## Si(100)-(2×1), with one OH and one H on each dimer, and every OH on the same side of the row, band of the bend of OH bonded to Si (2 modes per cell) at the reacting site before the step O-H* + MoO2Cl2 → O-MoO2Cl* + HCl, 1.2 nm² cell
PBEsol results
harmonic wavenumber (intensity-weighted mean): 867 cm-1